Computed values

- CdMgP4Si2 [I-4]: HSE06 calculated minimum direct energy gap 2.11 eV